Calculated properties

Compound, Method, Remark, d_min(adatom–N) at the lowest-energy adsorption site [Å], "Height h at the preferred adsorption site, above the top atom of the clean surface [Å]", Bader charge at the lowest-energy site [e], "abs(m_s) of the adatom from Hirshfeld partitioning, lowest-energy adsorption site [μ_B]"
single Ru adatom on clean TiN(100), r²SCAN+rVV10, -, 1.92, 1.67, -0.47, 0.00
single Ti adatom on clean GaN(10-10), r²SCAN+rVV10, "the adatom is metastable, as it's lower once it enters or rearranges the surface", 1.92, 1.30, 1.28, 1.04